Computed values

We ran PBEsol on NiAg in P4/mmm and found that its volume is 13.4 Å³ per atom. We ran HSE06@PBE on a sheet of rhombohedral Ga2TeSe in R3m, No. 160 (3-layer stack) (remark: doubtful) and found that its electron affinity is 3.63 eV. When a neutral Ta vacancy in hexagonal TiTaSi2 in P-6m2, No. 187 (pure-element reservoirs, 36-atom supercell) is calculated with PBEsol (remark: doubtful), the defect formation energy is 2.10 eV. We ran r²SCAN+rVV10 on a sheet of monoclinic Sn2PtS3Se3 in Cm, No. 8 (thickness 1 layer) (remark: doubtful) and found that its electron affinity is 4.80 eV. When a sheet of alpha-PbO (2-layer stack) is calculated with rev-vdW-DF2, the cleavage energy is 0.29 J/m². We ran EAM (force field) on orthorhombic Fe3Co2Ni in Cmmm, No. 65 (remark: doubtful: it relaxed to a cell whose proportions differ from the given one's by over 8%) and found that its lowest optical phonon at the zone centre (negative if imaginary) is 62.59 cm⁻¹. When a (001) film of NiB (about 9 Å thick, with P for the outermost B) is calculated with revPBE, the work function is 4.63 eV. When a (0001)-oriented hcp Mn surface (16.1 Å thick film) is calculated with LDA (remark: doubtful), the density of states within about 0.2 eV of the Fermi level is 1.103 states/eV per atom.